Formula	Symmetry	Theory	Γ-point frequency of the computational cell's topmost phonon branch [1/cm]
Na3LiC2O6	P-6m2	PBEsol	1449